BEEF-vdW run on trigonal ordered In0.625Ga0.25Al0.125N [P3m1], neutral vacant Ga site (site 2 of 2), 48-atom supercell, elemental reference states (remark: doubtful: it includes the strain energy of another functional's geometry) finished: formation energy = 6.4 eV
DFT-r2SCAN run on tetragonal dimolybdenum carbide (Mo2C) [I4/mcm] finished: V/N = 12 Å3/atom
DFT-HSE06 run on Ti2S3 [P-31c], neutral Ti vacancy (site 1 of 3), 40-atom cell finished: average DOS within approximately ±0.4 eV of the Fermi level = 0.337 states/eV per atom
HISS run on hexagonal HfNb2N3 [P-6m2], C-on-N substitution (site 1 of 3), site fraction 1/24 finished: average DOS within approximately ±0.4 eV of the Fermi level = 0.223 states/eV per atom
MS-B86bl run on tetragonal cadmium gallate (CdGa2O4) [P-42m], neutral vacant Cd site, 28 atoms/cell finished: total spin magnetic moment of the cell = 2 μ_B, maximum site-projected spin moment = 0.406 μ_B
r²SCAN+D4 run on famatinite-type In3GaAs4 [I-42m], neutral Ga vacancy, 32-atom cell, from the pure elements (remark: doubtful: it includes the strain energy of another functional's geometry) finished: formation energy = 3.8 eV
DFT-r2SCAN run on monoclinic Li2RaGeTe3Se [Cm] finished: ΔEf = -1.1 eV atom⁻¹
optB88-vdW run on FeRh4ZnSnPb [I-4m2] finished: theoretical electronic band gap = 0.0 eV